vdW-DF-cx predicts that Hg1 Pb1 S2 (space group No. 115) has an energy of formation of -0.23 eV per atom.
r2SCAN+D3(BJ) gives Al3 Ga2 N1 P4 (space group No. 160) (remark: doubtful: it includes the strain energy of another functional's geometry) an energy of formation of -0.62 eV per atom.
DFT (PBEsol) predicts that Hg1 Pb1 S1 Se1 (space group No. 10) has an energy of formation of -0.28 eV per atom.
optB86b-vdW gives As4 Y3 Zr1 (space group No. 65) an energy of formation of -1.50 eV per atom.